Simulation summary

Formula & Symmetry & System & Method & Remark & Total magnetic moment per atom [μB/atom] \\
\hline
MnSe & Cmc2_1 & - & r2SCAN & - & 0.00 \\
Fe5Al4Si & P4/mmm & -1.5% (110) biaxial strain & TM & - & 0.25 \\
CrWMo2Pt8 & I4/mmm & - & r²SCAN-L & - & 0.09 \\
BaIrF6 & R-3m & +1.5% (11-20) biaxial strain & AM05+SOC & doubtful: the run may have ended in a false, metastable or unconverged electronic or spin state & 0.00 \\
Ta2NbTiS8 & Pmm2 & - & rVV10 & - & 0.07 \\
BaMnSO & P2_1/m & with the lattice vectors of BaCoSO & PBEsol & - & 0.00 \\
matlockite-type GdOCl & - & - & TASK & - & 2.33 \\
Ta5Fe & P4/mmm & +2.4% (100) biaxial strain & r2SCAN & - & 0.10 \\